| crystal | symmetry | case | theory | remark | Ni 2p core-level shift with respect to the nickel interstitial in the 0 charge state [eV] |
|---|---|---|---|---|---|
| diamond cubic silicon | Fd-3m, no. 227 | In on a lattice site complexed with a Ni interstitial defect, charge -1, atom: Ni with 6 Si at 2.32 to 2.37 Å and 1 In at 3.07 Å, part of the defect | HSE06 ΔSCF on r²SCAN geometries | such values missed their lab check, which had only other elements; one k-point can split like atoms by about 0.3 eV | -0.42 |